Computed values

Calculations on a neutral Nb-on-Ti antisite defect (site 1 of 2) in monoclinic Ti2NbTa2C5 (Cm, #8) (30-atom simulation cell) with r²SCAN yield a density of states within about 0.4 eV of the Fermi level of 0.299 states/eV per atom.